Simulation summary

When F on O's site next to Y on Zr's site in monoclinic ZrO2 (P21/c) (charge -1, spin 1/2, on the O site with 3 Zr at a mean 2.09 Å, about C1 symmetry, nucleus: Zr with 7 O at 2.08 to 2.26 Å, 3.24 Å from the atom with the most spin) is calculated with r2SCAN on HSE06 geometries (remark: not checked against measurements), the ⁹¹Zr quadrupole coupling constant CQ is -15.0 MHz.
When Na on Al's site in RhAl (Pm-3m) (rich limits set by the pure elements or spontaneous vacancies, ignoring other compounds) is calculated with DFT (r2SCAN) (remark: not checked against measurements), the Na impurity formation energy in the Rh-rich limit, referenced to bulk Na is 0.18 eV and the Na impurity formation energy in the Al-rich limit, referenced to bulk Na is 1.96 eV.
We ran r2SCAN + T-matrix and Boltzmann transport on a substitutional Pb impurity at the In site in rhombohedral ZnInGaO₄ (R3m, No. 160) (ordered approximant, 1e20 defects/cc, each with charge +1, excl. free-carrier scattering, directional avg.) (remark: this method missed its lab check on dopants that give free carriers; the defect's scattering is probably a little low; the real, disordered material conducts heat much less well) and found that its κL (300 K, defect IFC perturbation only) is 23.4 W/(m K).
When N on O's site next to Sc on Hf's site in HfZrO4 (Pc) (polar orthorhombic phase, Hf and Zr in alternate (001) planes, charge +1, spin 1/2, on the O site with 2 Hf and 1 Zr at a mean 2.11 Å, about C1 symmetry, nucleus: Zr with 7 O at 2.04 to 2.44 Å, 3.25 Å from the atom with the most spin) is calculated with r2SCAN on HSE06 geometries, the ⁹¹Zr quadrupole coupling constant CQ is -57.0 MHz and the spin density integrated over the atom's Voronoi cell is 0.009 electrons.
When an O atom (neighbours Zn at 1.98 Å (which has 4 O), In at 2.16 Å (6 O), In at 2.19 Å (6 O), In at 2.30 Å (6 O)) in a-InZnO (In:Zn = 2:1) (non-defective cell, melt-quench realization 6, spectrum broadened by 1 eV, photon energies calibrated using the experimental ZnO peak) is calculated with LAK with a full core hole on r2SCAN geometries (remark: such values missed their lab check; a learned potential made the glass), the O K-edge XANES onset energy at σ = 0.25 Mb is 531.71 eV, the O K-edge absorption centroid position in the 528–548 eV window is 538.18 eV, the position of the 1st of 4 absorption peaks at the O K edge is 533.6 eV, the energy of the 2nd of 4 peaks in the O K-edge XANES is 536.8 eV, the energy of the 3rd of 4 absorption maxima at the oxygen K edge is 539.6 eV and the energy of the 4th of 4 peaks in the oxygen K-edge X-ray absorption spectrum is 545.1 eV.
When an O atom (in a molecule with no bond to the surface; bonded to C and Hf; O-C 1.39 Å, O-Hf 1.90 Å) of intact adsorbed Hf(OMe)4 on Ru(0001) with one fcc-bound H atom per top-layer Ru atom (at a coverage of 0.99/nm²) is calculated with PBEsol ΔSCF on r2SCAN+rVV10 geometries (remark: its lab check passed, but had no case like this; the hole is probably overscreened in this small cell), the O 1s binding energy (referenced to the Fermi level, calibrated to one measured line) is 532.34 eV.
We ran rev-vdW-DF2 on the band of the Si-O stretch of O bonded to Mg and Si (the lower in wavenumber of 2 such; one mode per cell) at the reacting site before the step Mg-O-H* + Hf(NMe2)4 → Mg-O-Hf(NMe2)3* + HNMe2 (earlier: MgCp2 binds at O-H and loses Cp as CpH, then H2O replaces the grafted group's Cp with OH, releasing CpH) on hydroxylated α-cristobalite SiO₂(101) (single silanols, 4.9 OH/nm²) (cell area 1.6 nm²) (remark: other bonds also changed, which the equation doesn't show) and found that its avg. bond length (stretching bonds) is 1.594 angstrom.
When *CH₃N(C)CHCH(O)N(CH₃)CH₃ → *CH₃N(C)CHCH(O)N(CH₂)CH₃ + *H over Co(0001) is calculated with harmonic transition-state theory on optB88-vdW//rev-vdW-DF2 (remark: the same calculation in rev-vdW-DF2 missed its lab check on barriers), the log10 of the forward rate coefficient in s⁻¹ at 200 °C is 3.0, the log10 of the forward rate coefficient in s⁻¹ at 300 °C is 4.8, the log10 of the forward rate coefficient in s⁻¹ at 400 °C is 6.0 and the log10 of the reverse rate constant in s⁻¹ at 300 °C, per site at unit coverages is 5.1.
When the gas-phase ligand exchange Cu(hfac)(cod) + AlH3 → CuH(cod) + AlH2(hfac) (cod: 1,5-cyclooctadiene, hfac: hexafluoroacetylacetonate) is calculated with PW6B95-D3(BJ)//ωB97X-D3(BJ) (remark: not checked against measurements), the enthalpy of the singlet transition state for step 2 of 2 relative to the separated reactants at 298 K is -131.3 kJ mol⁻¹.
We ran PBE0-D3(BJ)/SMD//B3LYP-D4 on H₃PO₄-mediated Mo–O bond scission in the MoO₃ model cluster MoO₂(OH)-OMoO₂OH in water (no further explicit waters, etchant at 1 mol/L, an alternative to the lowest path found, a path on which the metal first binds the new group) (remark: this method missed its lab check; the metal has fewer neighbors than in many solids, so may react far more easily than its film; the metal may hold too few waters; ωB97M-V's barriers on metals are below measured ones; forms with a further bridge, which can be much lower, were left out) and found that its ΔG‡(25 °C, largest rise from reactants or any earlier minimum) is 33.6 kJ mol⁻¹.
When interstitial O adjacent to a substitutional Zr impurity at the In site in bixbyite In₂O₃ (Ia-3, No. 206) (charge 0, spin 1/2, on the In site with 6 O at a mean 2.19 Å, about C1 symmetry, nucleus: In with 6 O at 2.10 to 2.23 Å, 2.1 Å from the atom with the most spin) is calculated with PBEsol on HSE06 geometries (remark: this charge is never the stable one), the e²Qq/h of ¹¹⁵In is 183 MHz and the spin density integrated over the atom's Voronoi cell is -0.003 electrons.
When an O atom (bonded to 2 Ga and 1 Zn; 3.64 Å from the defect) at an O vacancy with one H 2.3 Å away (charge -1; as H on metal; the missing O was bonded to 2 Ga and 1 Zn; the metals nearest to the vacant site are Ga at 1.6 Å, Ga at 1.8 Å, Zn at 2.5 Å, Zn at 2.9 Å and Zn at 3.3 Å) in a-GaZnO (Ga:Zn = 1:5) is calculated with DFT (r2SCAN) (remark: not checked against measurements; a learned potential made the glass; metals trap two of the electrons, and in HSE06 such forms are almost never as stable as charge +1; without the cell's charged background, about 0.2 eV higher per unit of positive charge; with the core hole its sign may differ), the ΔEB(O 1s, initial state) with respect to the pristine-film O average is -0.03 eV and the O 1s binding energy shift in the initial-state approximation, relative to the same atom without the defect is -0.04 eV.
When the recoil ejection of ZnF from the surface of rearranged form of fluorinated wurtzite ZnO(10-10), with F (kick along the outward normal to the group ZnF as a whole with ligands that it shared with its neighbours, which has 3 Zn-F, 1 Zn-O and 1 F-Zn bonds to the surface and whose Zn lies 1.34 Å below the highest atom, 1.34 nm² cell at 0 K, one trajectory after a recoil of 6.119 eV) is calculated with r2SCAN molecular dynamics (remark: may be off, as the trajectory didn't conserve energy well), the rise in potential energy 15.28 fs into the simulation is 1.13 eV, the rise in potential energy 32.36 fs into the simulation is 2.08 eV, the rise in potential energy 53.36 fs into the simulation is 2.95 eV, the rise in potential energy 74.36 fs into the simulation is 3.13 eV, the rise in potential energy 104.36 fs into the simulation is 4.11 eV and the rise in potential energy 146.36 fs into the simulation is 4.81 eV.
When the surface reaction N₂O_ads → NO_ads + N_ads on Ir(111) with 2.9 × 10¹⁴ cm⁻² of preadsorbed CH₂CHCH₂ (surface cell area 1.03 nm²) is calculated with harmonic transition-state theory on optB88-vdW//rev-vdW-DF2 (remark: the same calculation in rev-vdW-DF2 missed its lab check on clean surfaces' barriers; the barrier may be far too high, as the path may not begin at the reactant's lowest pose), the log10 of the forward rate coefficient in s⁻¹ at 200 °C is 4.0, the log10 of the forward rate coefficient in s⁻¹ at 300 °C is 5.5, the log10 of the forward rate coefficient in s⁻¹ at 400 °C is 6.6, the log10 of the reverse rate constant in s⁻¹ at 300 °C, per site at unit coverages is -3.3 and the log10 of the probability of reaction per impinging gas molecule at 300 °C, provided the layer does not block it is -2.5.
We ran binary-encounter-Bethe (BEB) theory on Hartree-Fock orbitals with an ωB97M-V threshold on gaseous La(NH2)(OiPr)2 (name: amidodiisopropoxolanthanum) (remark: not checked against measurements) and found that its total ionisation cross section σ_ion for 10 eV electrons is 0.310 Å², its total ionisation cross section σ_ion for 12 eV electrons is 1.10 Å², its total ionisation cross section σ_ion for 15 eV electrons is 3.40 Å², its total ionisation cross section σ_ion for 20 eV electrons is 9.03 Å², its total ionisation cross section σ_ion for 30 eV electrons is 17.4 Å² and its total ionisation cross section σ_ion for 50 eV electrons is 24.9 Å².
We ran DFT (PBEsol) on polar orthorhombic (Pca21) Hf0.5Zr0.5O2 with Be on 3.12% of the cation sites and compensating vacancies on 1.56% of the O sites (clamped to the polar phase's (001) plane at -2% biaxial strain, in its own lowest orientation, one quasi-random Zr16Hf15BeO63 cell) (remark: not checked against measurements) and found that its shortest cell edge in the pseudocubic setting is 4.932 angstrom, its pseudocubic lattice parameter bpc, with apc ≤ bpc ≤ cpc is 5.132 angstrom and its largest of the three pseudocubic cell lengths is 5.261 angstrom.
When a free-standing (110)-cut membrane of rutile-structured GeO₂ (P42/mnm) comprising 4 cationic layers (2×1 cell (36 Å²), 1 O on each side, each exchanged for 2 Cl) is calculated with r2SCAN+rVV10 (remark: not checked against measurements), the cation interlayer distance d_1,2, counted from the surface and averaged over the two sides of the slab is 3.165 angstrom and the cation interlayer distance d_2,3, counted from the surface and averaged over the two sides of the slab is 3.121 angstrom.
When the etch step (*Si)SiF3 + F2(g) → *SiF + SiF4(g) (F2 breaking the last Si-Si back bond; once the site has reacted with 2 F2) on F-terminated Si(110) (one F per surface Si atom) (1.25 nm² surface cell) is calculated with r2SCAN+rVV10 (remark: not checked against measurements; may include the relief of strain in an etched pit), the ΔE (separated reactants → separated products) is -8.96 eV.
When a surface As atom (bonded to 3 Ga, and to F of the adsorbate; 0.4 Å below the adsorbate-free surface's top heavy atom) beside reacted XeF2 (split into Xe (with no bond to the surface), F (on Ga) and F (on As)) on clean GaAs(110) slab (at a coverage of 0.74/nm²) is calculated with HSE06 ΔSCF on r2SCAN+rVV10 geometries (remark: its lab check passed, but had no case like this; its calibration, in a metal, may not carry over; other products may be lower), the EB(As 3d5/2) (adsorbate-free surface E_vac = 0, calibrated to one experimental line) is 47.13 eV.
We ran r2SCAN+rVV10 on the polar Pca2₁ phase of Hf₀.₅Zr₀.₅O₂ with 3.12 cat.% Y and F on 1.56% of anion sites (mechanically free, single SQS configuration Zr₁₆Hf₁₅YO₆₃F, uniform polarization flip, spacer layers turn polar and polar layers turn into spacers) and found that its mean anion travel with respect to the cation sublattice is 0.567 angstrom and its effective charge of an anion over its travel is -1.94 e.
We ran r2SCAN + T-matrix and Boltzmann transport on Fe on Ga's site in zinc-blende GaSb (F-43m) (charge -1, 4 unpaired electrons, no free-carrier scattering, 1e20 defects/cm³) (remark: this method missed its lab check on dopants that give free carriers; the defect's scattering is probably a little low; leaves out scattering by the defect's spin or reorientation) and found that its average inverse relaxation time for phonon-defect scattering at 0.5 THz is 0.10 ns⁻¹, its average inverse relaxation time for phonon-defect scattering at 1 THz is 2.5 ns⁻¹, its average inverse relaxation time for phonon-defect scattering at 1.5 THz is 22 ns⁻¹, its average inverse relaxation time for phonon-defect scattering at 2 THz is 26 ns⁻¹ and its average inverse relaxation time for phonon-defect scattering at 3 THz is 2.6 ns⁻¹.
We ran optB88-vdW//rev-vdW-DF2 on decomposition of SiH₃CH₃* to SiH₂CH₃* + H* on Ru/Si-terminated RuSi(110) in the CsCl structure type, preloaded with 13.4 O/nm² (surface cell area 0.97 nm²) (remark: the same calculation in rev-vdW-DF2 missed its lab check on clean surfaces' barriers; the layer has a lower arrangement that the search missed; the surface itself rearranges; counts from the reactant's rearranged layer; the top may be too high, as its layer is in a higher form than the reactant's; may include a further rebuilding of the surface; the barrier may be too low, as DFT didn't follow the whole path; it binds differently on the clean surface) and found that its TS energy shift, covered minus clean surface, gas-referenced is 2.12 eV.
When the solute Ge on the (111) surface of Cu (Fm-3m) (unreconstructed, with the B step (close-packed, with a triangular microfacet), on the vicinal (332) surface with terraces 11.7 Å wide, one Ge per 7.6 Å of step, with Ge in place of a top-layer Cu atom in the terrace's middle) is calculated with DFT (PBEsol) (remark: converged only to about 0.04 eV), the change in work function (Φ − Φ_clean) is 0.01 eV.
When Nb_3 on clean monoclinic HfO₂(-111) (unreacted adsorbed state) is calculated with r2SCAN+rVV10 (remark: this method missed its lab check; the heaped form may be barely stable, or a saddle), the relative energy of the upright or heaped isomer with respect to the flat-lying isomer is 2.09 eV.
We ran harmonic transition-state theory on RPBE//rev-vdW-DF2 on the surface reaction MoI₄_ads → MoI₃_ads + I_ads on Mo(110) with 3.6 × 10¹⁴ cm⁻² of preadsorbed C₂H₅ (surface cell area 1.12 nm²) (remark: an adsorbed state may be short-lived; it may split as it lands; the barrier may be too high, as the path starts above the reactants' lowest state; the saddle has no imaginary mode on a rigid slab; the layer rearranges into a higher form than its reference, and a lower one may exist; may be too fast, as any rise to the separated fragments isn't counted) and found that its log10 of the forward rate coefficient in s⁻¹ at 200 °C is 10.5, its log10 of the forward rate coefficient in s⁻¹ at 300 °C is 10.8 and its log10 of the forward rate coefficient in s⁻¹ at 400 °C is 11.1.
When gaseous CoH(CO)2 (name: dicarbonylhydridocobalt) is calculated with binary-encounter-Bethe (BEB) theory on G0W0 levels//ωB97X-D3(BJ) (remark: not checked against measurements), the total ionisation cross section σ_ion for 10 eV electrons is 0.219 Å², the total ionisation cross section σ_ion for 12 eV electrons is 0.722 Å², the total ionisation cross section σ_ion for 15 eV electrons is 1.47 Å², the total ionisation cross section σ_ion for 20 eV electrons is 3.05 Å², the total ionisation cross section σ_ion for 30 eV electrons is 6.00 Å² and the total ionisation cross section σ_ion for 50 eV electrons is 8.86 Å².
We ran HSE06 on r2SCAN geometries on an additional rhodium atom in the amorphous GeO₂ matrix (EF = Eg/2 above the VBM) (remark: not checked against measurements; a learned potential made the glass) and found that its most stable charge state is 1 e.
When Zr_Pt point defect in suspended monolayer 1T-PtSe₂ is calculated with dielectric-dependent range-separated hybrid r2SCAN (remark: such values missed their lab check), the charge-state transition level (0/+1) referenced to the VBM is 0.20 eV, the donor ionization energy (0/+1) is 2.27 eV and the CTL (+1/0) w.r.t. vacuum is -6.24 eV.
We ran ωB97M-V/C-PCM//B3LYP-D4 on the aqueous cleavage of the Al-N bond of Al(OH)F(H2O)-NHAl(OH)2(H2O) (a cluster model of AlN) by HF (3 further explicit waters, etchant at 1 mol/L, a path on which the metal first binds the new group) (remark: this method missed its lab check; the change with temperature is unreliable; the metal has fewer neighbors than in many solids, so may react far more easily than its film; the metal may hold too few waters; ωB97M-V's barriers on metals are below measured ones; forms with a further bridge, which can be much lower, were left out) and found that its log10 of the pseudo-first-order Eyring rate constant per bond in s⁻¹ at 80 °C and 1 mol/L etchant is 4.0.
When a ligand-exchange intermediate for TiBr₄(g) + Ga(CH₃)₃(g) → Ti(CH₃)Br₃(g) + Ga(CH₃)₂Br(g) (spin singlet, original and newly formed bonds coexisting) is calculated with r2SCAN-D4//ωB97X-D3(BJ) (remark: not checked against measurements), the relative enthalpy ΔH at 298 K (isolated reactants taken as zero) is 4.9 kJ mol⁻¹.
When isolated Re atom on free-standing monolayer octahedral (1T) PtSe₂ with one Pt site vacant is calculated with HSE06+rVV10 on r2SCAN+rVV10 geometries (remark: the same calculation in r2SCAN+rVV10 missed its lab check; the top is a crossing of two electronic states), the energy at the penetration transition state, referenced to the free atom is -2.45 eV.
When an In atom (bonded to 6 O at 2.10 to 2.44 Å) in In-Ga-Zn oxide (amorphous, 4:1:1 metal atomic ratio) (quenched sample no. 6, free of defects) is calculated with HSE06 on r2SCAN geometries (remark: such values missed their lab check, which had only other elements; a learned potential made the glass), the ¹¹⁵In NQCC (C_Q) is -128 MHz.